At the DFT (PBEsol) level, Sr₄Mn₄Sn₃Ge in I4mm (remark: not the ground state) shows an electronic density of states near the Fermi level (within about 0.4 eV) of 0.832 states/eV per atom, a spin polarisation of the electronic states near the Fermi level of -21.02 %, a modulus of rigidity (Hill average) of 23.73 GPa, a Young's modulus (Voigt–Reuss–Hill average) of 59.73 GPa, a largest normal-mode wavenumber at the simulation cell's Brillouin-zone center of 215.2 cm-1 and a maximum spin magnetic moment on a single atom of 3.467 μ_B.
At the vdW-DF2 level, Ba₂Bi₂O₅ in Ima2 (cell parameters taken from Ba₂In₂O₅) shows an electronic density of states near the Fermi level (within about 0.4 eV) of 0.138 states/eV per atom.
At the DFT (PBEsol) level, HfTa₅N₆ in P-6m2 (cell parameters taken from HfZr₅N₆) shows an electronic density of states near the Fermi level (within about 0.4 eV) of 0.315 states/eV per atom.
According to hybrid DFT (HSE06), IrSi₂ in Pnnm has an electronic density of states near the Fermi level (within about 0.4 eV) of 0.237 states/eV per atom and a largest normal-mode wavenumber at the simulation cell's Brillouin-zone center of 482.3 cm-1.